Crystal	Space group	System	Functional	Remark	Result
Sc₃Pt₂Ga₃	-	(101̄0) thin film, slab thickness of about 12 Å, indexed in the ordered cell, Pt atoms nearest the surface replaced with Ni	HSE06 hybrid DFT	-	workfunction 3.47 eV
Zr3Pd5	P4/mmm	(110) surface, 7.3 Å film	DFT (PBEsol)	-	density of states within about 0.2 eV of the Fermi energy 0.674 states/eV per atom
monoclinic SrAu₃Sn₂	#12	(001) face, t_film = 13.2 Å	r2SCAN meta-GGA	-	density of states within about 0.2 eV of the Fermi energy 0.308 states/eV per atom
cubic TiMnRuSi	#216	zinc-on-silicon substitution (ZnSi), substitution level 1/8	r2SCAN meta-GGA	-	density of states within about 0.4 eV of the Fermi energy 0.570 states/eV per atom; electron spin polarization in an energy window around EF -43.35 %; M_tot per cell 9.629 Bohr magnetons; max. atomic spin moment ms 2.730 Bohr magnetons
MnCo5Ga4	P4/mmm	(110) surface, 8.0 Å film	HSE06 hybrid DFT	-	magnetization M 1.13 μB/atom
trigonal BaPtTeO₆	#149	(112̄0) face, t_film = 10.5 Å	HISS	doubtful: the cells may differ in a second way, such as a distortion that only some of them made, so their differences needn't come from the stated change	calculated lowest direct bandgap 3.321 eV
rhombohedral Al₅P₂AsSb₂	#160	(112̄0) face, t_film = 4.1 Å	DFT (PBEsol)	-	ionization potential (IP) 5.55 eV
monoclinic Mg₅BeS₃Te₃	#8	-	DFT (PBEsol)	-	mh* (harmonic average over directions) 0.625 m₀; median energy of optical transitions 5.418 eV
cubic NaAg₃HfS₄	#215	neutral silver on the sulfur site (AgS), 36-atom supercell, referenced to the pure elements	HSE06 hybrid DFT	doubtful: it includes the strain energy of another functional's geometry	defect formation energy 4.51 eV
orthorhombic thallium oxychloride	#59	2D slab, layer number N = 1	rVV10	-	calculated lowest direct bandgap 1.106 eV
Nb₂W	-	(001) thin film, roughly 10 Å in thickness, outermost Nb sites occupied by Mo	DFT-LDA	-	workfunction 4.19 eV
trigonal YZr₃C₂S₂	#156	phosphorus-on-carbon substitution (PC) (next to 6 Zr), substitution level 1/8	SevenNet-0 (machine-learned potential)	-	ΔE_sub -0.58 eV
hexagonal Mg₁₄NbBi	#187	neutral missing magnesium atom (VMg) (next to 1 Bi, 10 Mg and 1 Nb), 48-atom supercell, referenced to the pure elements	HSE06 hybrid DFT	doubtful: it includes the strain energy of another functional's geometry	defect formation energy 0.88 eV
monoclinic Ta₄In	#12	(100) face, t_film = 6.8 Å	r2SCAN meta-GGA	-	average nearest-neighbor distance 2.849 Å; geometric slab thickness excluding atomic radii 5.445 Å; shortest nearest-neighbor distance 2.823 Å
Ge3Sn3Si2	Cm	-	rSCAN	-	conduction-band effective mass 0.12 m₀
monoclinic Sc₂Mn₂Ga₂C	#12	-	r2SCAN+rVV10	-	density of states within about 0.2 eV of the Fermi energy 0.475 states/eV per atom
tetragonal LaPd₅Ag₂	#139	(100) face, t_film = 8.3 Å	AM05	doubtful	density of states within about 0.2 eV of the Fermi energy 0.289 states/eV per atom
tetragonal Mg₂Pt₄Pd₂B	#139	(101) face, t_film = 18.6 Å	HSE06 hybrid DFT	-	calculated electronic band gap 0.00 eV
tetragonal Cd₅SSe₄	#82	(100) face, t_film = 4.8 Å	r2SCAN meta-GGA	-	E_vac − E_CBM 4.26 eV
MnP-type vanadium monosulfide	-	(110) face, t_film = 4.1 Å	vdW-DF-cx	-	workfunction 4.25 eV
tetragonal TaWMo₅	#107	neutral missing molybdenum atom (VMo) (site 4 of 5), 35-atom supercell, referenced to the pure elements	PET-OMat-S (machine-learned potential)	-	defect formation energy 3.49 eV
tetragonal RuAl₈	#139	(110) face, t_film = 11.9 Å	DFT-LDA	-	workfunction 4.48 eV
1T-palladium diselenide	#164	-	DFT (PBEsol)	-	density of states within about 0.2 eV of the Fermi energy 0.414 states/eV per atom; average electron speed at the Fermi level 5.803 10⁵ m/s
rhombohedral Zr₃C	#166	(112̄0) face, t_film = 6.5 Å	r2SCAN meta-GGA	-	workfunction 3.07 eV